DFT results

Within r2SCAN+Gutzwiller, α-Sr2CrO4 is found to have a mass enhancement by the Gutzwiller approximation of 1.21.